Computed values

r2SCAN-D4/SMD//B3LYP-D4 run on the aqueous cleavage of the Sn-N bond of Sn(OH)3-NHSn(OH)3 (a cluster model of the oxidised surface of a nitride of Sn) by HF, 3 further explicit waters, etchant at 1 mol/L, a path on which the metal first binds the new group (remark: this method missed its lab check; includes the metal's uptake of water; the metal may hold too few waters; forms with a further bridge, which can be much lower, were left out) finished: free energy at 25 °C of the intermediate with the bond unbroken and a new non-aqua ligand on the metal centre, relative to the isolated reactants = -149.7 kJ mol⁻¹, ΔG_TS2 (Sn-N breaking + H transfer, T = 25 °C, relative to the free reactants) = -78.6 kJ mol⁻¹, product-complex free energy at 25 °C, referenced to the free reactants = -156.1 kJ mol⁻¹
r2SCAN-D4/SMD//B3LYP-D4 run on reaction of HF2⁻ with Si(OH)2-O in the Si(OH)2O(SiH2O)4 ring (cluster model of SiO2) in aqueous solution, breaking the Si-O bond, 3 added explicit waters, c(etchant) = 1 mol/L, along the associative path (remark: this method missed its lab check) finished: G_rel of the intermediate (adduct, 25 °C, separated reactants as reference) = 12.3 kJ mol⁻¹
ωB97M-V/SMD//B3LYP-D4 run on silicon–fluorine bond cleavage in Si(OH)3-F by H3PO4 under aqueous conditions, 3 added explicit waters, c(etchant) = 1 mol/L, along the associative path (remark: this method missed its lab check) finished: G_rel of the intermediate (adduct, 25 °C, separated reactants as reference) = 22.7 kJ mol⁻¹
r2SCAN-D4/SMD//B3LYP-D4 run on the aqueous oxidation of the Si-Si bond of SiF-Si at a corner of a ten-atom cage cut from silicon and capped with H, as on a (111) face (a cluster model of silicon) by HO2⁻, 3 further explicit waters, etchant at 1 mol/L, multistep oxidation (remark: this method missed its lab check) finished: Gibbs energy of the uncleaved intermediate referenced to infinitely separated reactants at 25 °C = 5.4 kJ mol⁻¹, Gibbs free energy change from the separate reactants to transition state 2 (Si–O bond formation, Si–Si and O–O bond rupture, H transfer) at 25 °C = 7.7 kJ mol⁻¹
r2SCAN-D4/SMD//B3LYP-D4 run on the aqueous cleavage of the Ga-Sb bond of Ga(OH)2(H2O)-SbH2 (a cluster model of GaSb) by acid hydrolysis with H3O⁺, 3 further explicit waters, etchant at 1 mol/L, hydrolysis (remark: this method missed its lab check; includes the metal's uptake of water; the metal may hold too few waters) finished: ΔG(intermediate) vs. separated reactants (bond intact, no new ligand on the metal except H2O, 25 °C) = 24.8 kJ mol⁻¹, product-complex free energy at 25 °C, referenced to the free reactants = 6.7 kJ mol⁻¹
ωB97M-V/SMD//B3LYP-D4 run on Ga-Sb bond breaking by acid hydrolysis (H3O⁺, aqueous) in the GaCl2(H2O)-SbH2 cluster model of GaSb, with 3 extra water molecules treated explicitly, 1 mol L⁻¹ etchant, via hydrolysis (remark: this method missed its lab check; includes the metal's uptake of water; the metal may hold too few waters) finished: ΔG(intermediate) vs. separated reactants (bond intact, no new ligand on the metal except H2O, 25 °C) = 45.0 kJ mol⁻¹